Computed values

aqueous SiF3-NHCH3 + OH⁻ reaction (Si–N cleavage, SiCN cluster model), +3 explicit H2O, 1 M etchant, associative route, 2nd alternative to the lowest route found by LC-ωPBE-D3(BJ)/SMD//B3LYP-D4 (remark: this method missed its lab check; ωB97M-V's Si-N barriers are far below those from measured etch rates) -> ΔG‡ at 25 °C (maximum rise in G from the reactants or any prior minimum) 46.9 kJ/mol
Ga-As bond breaking by HF(aq) in GaAs modeled as a Ga(OH)2(H2O)-AsH2 cluster, no additional explicit H2O molecules, 1 mol/L etchant, path in which the incoming group first binds to the metal by DLPNO-CCSD(T)/CBS//B3LYP-D4 plus ωB97M-V/SMD solvation (remark: this method missed its lab check; the metal has fewer neighbors than in many solids, so may react far more easily than its film; the metal may hold too few waters; ωB97M-V's barriers on metals are below measured ones) -> ΔG‡ at 25 °C (maximum rise in G from the reactants or any prior minimum) 94.9 kJ/mol, log₁₀(k_TST/s⁻¹) per bond (25 °C, [etchant] = 1 M) -3.8
aqueous Si(CH3)2(NH2)-NHSiH3 + H2F3⁻ reaction (Si–N cleavage, SiCN cluster model), 3 additional explicit H₂O, etchant at 1 mol L⁻¹, alternative pathway (associative) rather than the lowest found by LC-ωPBE-D3(BJ)/SMD//B3LYP-D4 (remark: this method missed its lab check; ωB97M-V's Si-N barriers are far below those from measured etch rates) -> ΔG‡ at 25 °C (maximum rise in G from the reactants or any prior minimum) 52.1 kJ/mol
breaking of the Si-O bond in Si(OH)F2-OH with H2F3⁻ as the aqueous etching species, 3 additional explicit H₂O, etchant at 1 mol L⁻¹, alternative pathway (associative) rather than the lowest found by DLPNO-CCSD(T)/CBS//B3LYP-D4 plus ωB97M-V/SMD solvation (remark: this method missed its lab check) -> ΔG‡ at 25 °C (maximum rise in G from the reactants or any prior minimum) 34.0 kJ/mol
Ti-O bond breaking by HCl(aq) in TiO2 modeled as a Ti(OH)2F-OTi(OH)3 cluster, 3 further explicit waters, etchant at 1 mol/L, its parts already together, a second alternative to the lowest path found, a path on which the metal first binds the new group by LC-ωPBE-D3(BJ)/SMD//B3LYP-D4 (remark: this method missed its lab check; the metal has fewer neighbors than in many solids, so may react far more easily than its film; the metal may hold too few waters; ωB97M-V's barriers on metals are below measured ones; forms with a further bridge, which can be much lower, were left out) -> ΔG‡ at 25 °C (maximum rise in G from the reactants or any prior minimum) 36.7 kJ/mol
Si–Si oxidation by HO2⁻(aq) in silicon modeled as the Si(SiH3)F2-SiH3 cluster, with 2 extra water molecules treated explicitly, 1 mol L⁻¹ etchant, oxidation via a multistep mechanism by r²SCAN-D4/SMD//B3LYP-D4 (remark: this method missed its lab check) -> ΔG‡ at 25 °C (maximum rise in G from the reactants or any prior minimum) 23.3 kJ/mol, log₁₀(k_TST/s⁻¹) per bond (25 °C, [etchant] = 1 M) 8.7
hydrolytic cleavage of the Ge–O bond in a Ge(OH)3-OSiH3 cluster representing the oxide of SiGe in water, microsolvated by 4 additional waters, in pure water, associative channel by PBE0-D3(BJ)/SMD//B3LYP-D4 (remark: this method missed its lab check) -> ΔG‡ at 25 °C (maximum rise in G from the reactants or any prior minimum) 49.0 kJ/mol, log10 of the per-bond transition state theory rate in s⁻¹ at 25 °C in pure H2O 4.2
the aqueous oxidation of the Si-Sb bond of SiH2(OH)-SbH2 (a cluster model of antimony-doped silicon) by H2SO5, 3 further explicit waters, etchant at 1 mol/L, its parts already together, one-step oxidation by ωB97M-V/SMD//B3LYP-D4 (remark: this method missed its lab check; a lower path may exist) -> ΔG‡ at 25 °C (maximum rise in G from the reactants or any prior minimum) 67.4 kJ/mol, decadic logarithm of the Eyring–Polanyi rate per bond in s⁻¹ at 25 °C with the pre-formed etchant complex at 1 mol dm⁻³ 1.0
Si–Si cleavage step in silicon wet etching by aqueous HF2⁻ with NH4⁺ (cluster model Si(SiH3)3-SiH3), 3 more waters included explicitly, 1 mol dm⁻³ etchant with its components already associated, proceeds directly with no adduct by PBE0-D3(BJ)/SMD//B3LYP-D4 (remark: this method missed its lab check) -> ΔG‡ at 25 °C (maximum rise in G from the reactants or any prior minimum) 145.7 kJ/mol, decadic logarithm of the Eyring–Polanyi rate per bond in s⁻¹ at 25 °C with the pre-formed etchant complex at 1 mol dm⁻³ -12.7
hydrolytic Si–N scission mediated by aqueous NH3 in a Si(NHSiH3)F2-NHSiH3 cluster representing silicon nitride, with 3 extra explicit water molecules and 1 M etchant, via an associative route by r²SCAN-D4/SMD//B3LYP-D4 (remark: this method missed its lab check; ωB97M-V's Si-N barriers are far below those from measured etch rates) -> ΔG‡ at 25 °C (maximum rise in G from the reactants or any prior minimum) 34.5 kJ/mol, log₁₀(k_TST/s⁻¹) per bond (25 °C, [etchant] = 1 M) 6.7
Ga-O bond breaking by H3PO4(aq) in Ga2O3 modeled as a GaF2(H2O)-OGa(OH)2(H2O) cluster, 3 additional explicit water molecules, 1 M etchant, alternative to the lowest pathway found, incoming group binds to the metal first by ωB97M-V/SMD//B3LYP-D4 (remark: this method missed its lab check; the metal has fewer neighbors than in many solids, so may react far more easily than its film; the metal may hold too few waters; ωB97M-V's barriers on metals are below measured ones; forms with a further bridge, which can be much lower, were left out) -> ΔG‡ at 25 °C (maximum rise in G from the reactants or any prior minimum) 41.3 kJ/mol
aqueous Al(NH2)2(NH3)-NHAl(NH2)2(NH3) + HF2⁻ reaction (Al–N cleavage, AlN cluster model), 3 additional explicit waters, etchant concentration 1 mol/L, via initial coordination of the entering group to the metal by ωB97M-V/C-PCM//B3LYP-D4 (remark: this method missed its lab check; the metal has fewer neighbors than in many solids, so may react far more easily than its film; the metal may hold too few waters; ωB97M-V's barriers on metals are below measured ones; forms with a further bridge, which can be much lower, were left out) -> ΔG‡ at 25 °C (maximum rise in G from the reactants or any prior minimum) 44.9 kJ/mol, log₁₀(k_TST/s⁻¹) per bond (25 °C, [etchant] = 1 M) 4.9